First-principles data

Calculations on N on O's site with added H near the interface of amorphous HfO2 on amorphous InGa3Zn2O8 (0.6 Å into the amorphous InGa3Zn2O8 from interface 1) with HSE (remark: one site in one model; one charge is only metastable; the glass itself may hold the carrier; the passivant doesn't stay bonded at the defect; includes a wider rearrangement of the stack; this method missed its lab check) yield a transition level above valence band of amorphous InGa3Zn2O8 (+2/+1) of 2.93 eV.